Ru2GeSi [Fm-3m]; TM; density of states within about 0.4 eV of the Fermi level 0.186 states/eV per atom
SnSi4CGe4 [I-4m2]; r²SCAN+SOC; density of states within about 0.4 eV of the Fermi level 0.130 states/eV per atom
V₂W₅C₂N₅ [P3m1], titanium on the tungsten site (site 3 of 5), with 20% titanium; HSE06; density of states within about 0.4 eV of the Fermi level 0.347 states/eV per atom
V₂Mn₃Ru₃ [R3m]; MS-PBEl (remark: doubtful); density of states within about 0.4 eV of the Fermi level 0.990 states/eV per atom; spin polarisation near the Fermi level 13.80 %; largest spin moment on one atom 3.562 μB
V₃Ir₅ [Amm2], silver on the iridium site (site 2 of 3), substitution level 1/20; r2SCAN; density of states within about 0.4 eV of the Fermi level 0.776 states/eV per atom
Nb₅Si₃ (pentaniobium trisilicide) [Fmmm], tungsten on the niobium site (4-fold site), substitution level 1/20; HSE06; density of states within about 0.4 eV of the Fermi level 0.357 states/eV per atom
NbRhAu [I4mm], neutral rhodium antisite on the gold site, 27-atom host supercell; OFR2; density of states within about 0.4 eV of the Fermi level 0.585 states/eV per atom
La₂Au₃GaAl₄ [P-4m2], neutral vacancy on the aluminum sublattice (site 3 of 3), 30-atom host supercell; MS-PBEl; density of states within about 0.4 eV of the Fermi level 0.510 states/eV per atom
Cs2IrClBr5 [I4mm]; optB86b-vdW; density of states within about 0.4 eV of the Fermi level 0.696 states/eV per atom; spin polarisation near the Fermi level -31.15 %; largest spin moment on one atom 0.633 μB
LaYIr2P2O2 [P4mm]; HSE06; density of states within about 0.4 eV of the Fermi level 0.239 states/eV per atom
Zr₃RhGa₅ [P31m], neutral vacancy on the gallium sublattice (9-fold site), 27-atom host supercell; r²SCAN+rVV10; density of states within about 0.4 eV of the Fermi level 0.365 states/eV per atom
Hf₄N [Cmmm]; N12-SX; density of states within about 0.4 eV of the Fermi level 0.305 states/eV per atom
Zr₅Si₃ [Fmmm], gallium on the silicon site (9-fold site), substitution level 1/12; LDA; density of states within about 0.4 eV of the Fermi level 0.983 states/eV per atom
Hf2Cr3Al [R-3m]; HSE06; density of states within about 0.4 eV of the Fermi level 0.768 states/eV per atom
RuIr₅ [Cmmm], neutral vacancy on the iridium sublattice (site 1 of 3), 36-atom host supercell; r²SCAN+SOC; density of states within about 0.4 eV of the Fermi level 0.918 states/eV per atom
Y₂HfZrN₄ [P2/m], neutral zirconium antisite on the hafnium site, 32-atom host supercell; HSE06; density of states within about 0.4 eV of the Fermi level 0.193 states/eV per atom